Simulation summary

r2SCAN predicts that Ge2 Rh1 Ru1 Sr2 (P-4m2) has a CIELAB lightness of 70, a color coordinate a* of 3, a colour coordinate b* of 5 and a metric chroma C*ab of 6. r2SCAN gives C1 In2 Rh6 (P4/mmm) an ε2^inter(3 eV) of 13 and an ε2^inter(5 eV) of 7.1. r2SCAN gives Ag4 Al1 Li4 (I4/mmm) an ε2^inter(0.5 eV) of 114, an ε2^inter(0.75 eV) of 49, an ε2^inter(1 eV) of 34, an ε2^inter(1.25 eV) of 23, an ε2^inter(1.5 eV) of 18 and an ε2^inter(2 eV) of 7.8. r2SCAN gives Gd2 Hg1 O4 (C2/m) an energy above hull (E_hull) of 0.0 meV/atom, an E_coh of 5.65 eV/atom, a density of 8.87 g cm⁻³ and a ΔHf (incl. SOC) of -2.815 eV/atom. r2SCAN gives Hf2GeSi (Amm2) an ε2^inter(0.5 eV) of 63, an ε2^inter(0.75 eV) of 50, an ε2^inter(1 eV) of 37, an ε2^inter(1.25 eV) of 29, an ε2^inter(1.5 eV) of 22 and an ε2^inter(2 eV) of 18. r²SCAN+rVV10 predicts that Ag2 Cl6 K1 Pu1 (R-3) has a magnetic moment per atom of 0.5 μ_B/atom. r2SCAN predicts that In2 Pt1 Yb1 (Cmcm) has an Yb 5d orbital occupancy per atom of 1.8, a normalized first moment of the occupied Yb 5d projected density of states about EF of -3.59 eV, an Yb 4f orbital occupancy per atom of 13.7, a normalized first moment of the occupied Yb 4f projected density of states about EF of -0.28 eV, a Pt 5d orbital occupancy per atom of 9.0 and a normalized first moment of the occupied Pt 5d projected density of states about EF of -3.49 eV. r2SCAN gives Ni1 Sc1 Zn2 (F-43m) an average Bader volume per Sc atom of 10.4 Å^3, an average Bader volume per Ni atom of 16.7 Å^3 and an average Bader volume per Zn atom of 15.4 Å^3. r2SCAN predicts that Hf2Co2Ir2GaAl (P-4m2) has an average Bader volume per Hf atom of 12.0 Å^3, an average Bader volume per Co atom of 13.8 Å^3, an average Bader volume per Ir atom of 24.0 Å^3, an average Bader volume per Ga atom of 12.7 Å^3 and an average Bader volume per Al atom of 6.4 Å^3. r²SCAN+rVV10 gives Ba1 Pd2 Sb2 Zr1 (P-3m1) an atomic volume of 25 Å^3/atom. r2SCAN predicts that F3 O3 Ru2 (R-3) has a magnetic moment per atom of 0.0 μ_B/atom. r²SCAN+rVV10 gives C28H22N8O6 (P-1) an average Bader volume per C atom of 9.0 Å^3, an average Bader volume per H atom of 5.6 Å^3, an average Bader volume per O atom of 15.7 Å^3 and an average Bader volume per N atom of 15.3 Å^3. r²SCAN+rVV10 gives RbTlNpTe3 (P21/m) a principal component of the electric field gradient at the rubidium site of -1.98 ×10²¹ V/m², an asymmetry parameter η of the Rb EFG tensor of 0.04, an absolute value of eQV_zz/h at the rubidium nucleus of 6.41 MHz, a position of the highest-frequency peak in the rubidium NQR spectrum of 3.20 MHz, a principal component of the electric field gradient at the thallium site of 8.70 ×10²¹ V/m² and an asymmetry parameter η of the Tl EFG tensor of 0.19. r²SCAN+U gives Ge1 Mn1 O6 Ti1 (P4_2nm) a Ge 4p orbital occupancy per atom of 0.9, a germanium 4p band centre (filled states only, valence band top at zero) of -5.33 eV, an O 2p orbital occupancy per atom of 4.9 and an oxygen 2p band centre (filled states only, valence band top at zero) of -3.21 eV. r2SCAN gives Ir2 Mg6 Rh1 (P-3m1) a plasma energy of 4.84 eV, an rms Fermi velocity ⟨v_F²⟩^(1/2) of 6.82 ×10⁵ m/s, an interconnect figure of merit ρλ of 15.0 ×10⁻¹⁶ Ω m², a lowest plasma frequency ωp of 4.14 eV, a maximum plasma frequency of 5.15 eV and a ρ × λ (best axis) of 13.6 ×10⁻¹⁶ Ω m². r²SCAN + spin-orbit coupling predicts that C18H18O2 (P-1) has a hole-band spin splitting of 0.00 meV, a coefficient α of the SOC-induced valence-band spin splitting of 0.00 eV Å, a CB spin splitting of 0.00 meV and a conduction band spin splitting parameter αc of 0.00 eV Å. r2SCAN predicts that LaAg4In8 (I4/mmm) has a DOS at the Fermi level of 0.36 per eV per atom. r2SCAN gives Co4 In1 Y1 (F-43m) an E_form of -0.1 eV/atom. HSE06 gives Au2 Cr1 Fe1 S4 (P-3m1) a calculated VBM–CBM gap of 1.4 eV. r2SCAN gives Ge1 Ru1 Ti1 (P-62m) an elastic tensor component C11 of 326 GPa, an elastic tensor component C12 of 154 GPa, an elastic tensor component C13 of 150 GPa, an elastic tensor component C33 of 259 GPa and an elastic tensor component C44 of 89.8 GPa. r²SCAN+U predicts that lanthanum titanium trioxide (R-3c) has an elastic shear modulus of 68.6 GPa, a Young's modulus (Y) of 182 GPa, a Poisson's ratio ν of 0.33, a density of 6.22 g cm⁻³, a bulk modulus (K) of 176 GPa and a universal anisotropy index (5G_V/GR + KV/KR − 6) of 0.44. r2SCAN predicts that Au4Al3Sn (Pmm2) has a CIELAB lightness of 87, a color coordinate a* of 0.00, a colour coordinate b* of 1 and a metric chroma C*ab of 1. r2SCAN predicts that La3 Mg1 Y2 (P4/mmm) has a relative change in magnetic moment per unit volumetric strain, (dM/M)/(dV/V) of 1.81 and a bulk modulus (K) of 31.4 GPa. HSE06 predicts that Cl1 Cs2 I3 Sn1 (Immm) has a calculated VBM–CBM gap of 1.4 eV.